Rb3Cu2MnBr8 (P-3m1); r²SCAN+U+rVV10; plasma frequency: 0.64 eV; rms Fermi velocity: 1.38 ×10⁵ m/s; resistivity times mean free path: 182 ×10⁻¹⁶ Ω m²; lowest plasma frequency: 0.09 eV; highest plasma frequency: 0.78 eV; resistivity times mean free path along best axis: 122 ×10⁻¹⁶ Ω m²
Zr5Mn4Pd (P4/mmm); DFT-r2SCAN; plasma frequency: 3.39 eV; rms Fermi velocity: 3.51 ×10⁵ m/s; resistivity times mean free path: 16.4 ×10⁻¹⁶ Ω m²; lowest plasma frequency: 1.62 eV; highest plasma frequency: 3.99 eV; resistivity times mean free path along best axis: 12.0 ×10⁻¹⁶ Ω m²
LaY2Pt (Cmcm); DFT-r2SCAN; plasma frequency: 2.55 eV; rms Fermi velocity: 2.95 ×10⁵ m/s; resistivity times mean free path: 24.1 ×10⁻¹⁶ Ω m²; lowest plasma frequency: 2.15 eV; highest plasma frequency: 2.84 eV; resistivity times mean free path along best axis: 20.6 ×10⁻¹⁶ Ω m²
CaMg7 (P-6m2); DFT-r2SCAN; plasma frequency: 4.97 eV; rms Fermi velocity: 7.12 ×10⁵ m/s; resistivity times mean free path: 14.9 ×10⁻¹⁶ Ω m²; lowest plasma frequency: 4.30 eV; highest plasma frequency: 5.27 eV; resistivity times mean free path along best axis: 13.6 ×10⁻¹⁶ Ω m²
BaMg4Ga (Pmma); DFT-r2SCAN; plasma frequency: 2.87 eV; rms Fermi velocity: 4.78 ×10⁵ m/s; resistivity times mean free path: 31.7 ×10⁻¹⁶ Ω m²; lowest plasma frequency: 2.18 eV; highest plasma frequency: 3.19 eV; resistivity times mean free path along best axis: 24.8 ×10⁻¹⁶ Ω m²
Co2Pt (Immm); DFT-r2SCAN; plasma frequency: 6.55 eV; rms Fermi velocity: 4.55 ×10⁵ m/s; resistivity times mean free path: 6.88 ×10⁻¹⁶ Ω m²; lowest plasma frequency: 6.13 eV; highest plasma frequency: 7.00 eV; resistivity times mean free path along best axis: 5.70 ×10⁻¹⁶ Ω m²
HfTi5In4 (P4/mmm); DFT-r2SCAN; plasma frequency: 2.86 eV; rms Fermi velocity: 3.74 ×10⁵ m/s; resistivity times mean free path: 24.5 ×10⁻¹⁶ Ω m²; lowest plasma frequency: 0.96 eV; highest plasma frequency: 3.44 eV; resistivity times mean free path along best axis: 17.2 ×10⁻¹⁶ Ω m²
Y2InSi (P21/m); DFT-r2SCAN; plasma frequency: 3.20 eV; rms Fermi velocity: 3.86 ×10⁵ m/s; resistivity times mean free path: 19.6 ×10⁻¹⁶ Ω m²; lowest plasma frequency: 1.82 eV; highest plasma frequency: 4.59 eV; resistivity times mean free path along best axis: 9.63 ×10⁻¹⁶ Ω m²